We ran rev-vdW-DF2//r2SCAN+rVV10 on trichloro(cyclopentadienyl)hafnium adsorbed on a full inhibitor layer of acetic acid (bound by AcOH + OH* → C2H3O2* + H2O; 6.7 per nm²), less one molecule per cell, on amorphous HfO2 surface bearing 6.7 OH groups per nm² (1.19 nm² surface unit cell) (remark: not checked against measurements; includes a rearrangement of the surface; one patch of a glass that a learned potential made) and found that its adsorption energy of the intact molecule, negative when bound is -0.95 eV.
We ran r2SCAN+rVV10 on Mo(CO)6 adsorbed on a full inhibitor layer of butanethiol (bound by BuSH → C4H9S* + ½ H2; 5.6 per nm²) on clean TiN (100) facet (1.78 nm² surface unit cell) (remark: not checked against measurements; its electronic state is in doubt; the reference layer relaxed to a lower form) and found that its adsorption energy of the intact molecule, negative when bound is -0.31 eV.